Calculated properties

According to HSEsol, ordered Mg0.4Cd0.2Zn0.4Te [I-4m2] has an elastic Debye temperature of 197.5 K.

At the hybrid DFT (HSE06) level, Sc3PS2 [Immm] shows an elastic Debye temperature of 561.7 K.

According to DFT-PBEsol, ordered Mg0.4Cd0.2Zn0.4Se [I-4m2] has an elastic Debye temperature of 234.2 K.

According to DFT-PBEsol, NbNiAl2 [Pmmn] has an elastic Debye temperature of 487.6 K.

At the DFT-PBEsol level, NaAcTe2 [P63/mmc] shows an elastic Debye temperature of 128.1 K.

At the PET-OMAD-S (machine-learned potential) level, InAl2P3 [Imm2] shows an elastic Debye temperature of 394.9 K.

At the DFT-PBEsol level, NaInS2 [P-3m1] shows an elastic Debye temperature of 313.3 K.

At the DFT-PBEsol level, BaSnN2 [I-42d] shows an elastic Debye temperature of 284.0 K.

According to DFT-PBEsol, Ca3BSbO3 [P63/mmc] has an elastic Debye temperature of 445.1 K.

According to hybrid DFT (HSE06), CuZn2Al [I-4m2] has an elastic Debye temperature of 170.9 K.

According to MACE-MPA-0 (machine-learned potential), PtSiGe [Pmn21] has an elastic Debye temperature of 285.9 K.

According to SevenNet-l3i5 (machine-learned potential), MgRuO4Cl [C2/m] has an elastic Debye temperature of 200.5 K.